compound  space group  system  theory  remark  result
NbS2  R3m  -  r2SCAN+rVV10  -  density of states within about 0.4 eV of the Fermi level 0.575 states/eV per atom
GeSiY  P6/mmm  (2+2) SL  HSE12s  -  density of states within about 0.4 eV of the Fermi level 0.452 states/eV per atom
GeN$_2$SnTi$_6$  C2/m  (2+2) SL  r2SCAN meta-GGA  -  volume 14.1 Å³/atom
c-BP  -  -  r2SCAN meta-GGA  -  hole mass (harmonic mean over directions) 0.265 m_e; median energy of the optical transitions 6.410 eV
K$_2$NbO$_6$Ta  R3m  (2+2) SL  DFT (PBEsol)  -  electron effective mass 0.48 m_e
AuCaZn  Pnma  -  HSE06 hybrid DFT  -  volume 21.8 Å³/atom
Ag$_2$Au$_8$NbTa  P4/mmm  (1+1) SL  PET-MAD-S 1.6 (machine-learned potential)  -  elastic constant C44 40.54 GPa; Poisson's ratio (Hill average) 0.375; longitudinal speed of sound in a polycrystal 3.272 km/s; transverse speed of sound in a polycrystal 1.463 km/s; elastic Debye temperature 188.6 K
Ag$_2$Au$_2$Pd  Pmmn  (2+2) SL  EAM (force field)  -  bulk modulus 133 GPa
AlGaN$_4$Sc$_2$  Pm  (3+3) SL  TASK  doubtful  hole mass (harmonic mean over directions) 1.615 m_e
AgCaCuSb$_2$Sr$_3$  Pmm2  (1+1) SL  MACE-MPA-0 (machine-learned potential)  -  bulk modulus 31 GPa
NbPt$_2$Si$_2$Ti  Pmc2$_1$  (1+1) SL  DFT (PBEsol)  doubtful: the average over energy may be far from the value at the Fermi level itself, and can even change the other way  density of states within about 0.4 eV of the Fermi level 0.543 states/eV per atom
CaMnO$_2$  Pmmm  (3+3) SL  rigid-ion Morse (force field)  -  volume 12.4 Å³/atom
AlAuZn  P4/nmm  (1+1) SL  rSCAN  -  volume 18.1 Å³/atom
Hf4ZnSn  P4/mmm  1 + 1 superlattice  MACE-MPA-0 (machine-learned potential)  -  bulk modulus 90 GPa
AgCo$_2$Cu$_2$Ni  Amm2  (1+1) SL  r2SCAN meta-GGA  doubtful: it relaxed to a cell whose proportions differ from the given one's by over 8%  volume 12.4 Å³/atom
ScHfN2  P4/mmm  -  optB88-vdW  -  theoretical band gap 0.00 eV